Simulation summary

At the OFR2 level, Fe<sub>2</sub>Pt<sub>2</sub>Pd<sub>5</sub> intermetallic (space group C2/m) (magnetic ordering: ferromagnetic) shows a net spin moment of 0.9 μB per atom.
At the r2SCAN+D3(BJ) level, C<sub>2</sub>H<sub>6</sub>N<sub>10</sub>S<sub>2</sub> (space group P-1) (pressurized to 4.5 GPa) shows a distance from N to its farthest first-shell neighbor of 1.355 Å and a ΔV/V<sub>0</sub> of -13.55 %.
At the DFT-PBEsol level, magnesium manganese nitride (Mg<sub>2</sub>MnN<sub>3</sub>) (space group P-1) shows a distance from N to its farthest first-shell neighbor of 1.810 Å.
According to r2SCAN+rVV10, niobium germanide (Nb<sub>5</sub>Ge) (space group P-62m) has an average volume per atom of 18 Å^3/atom.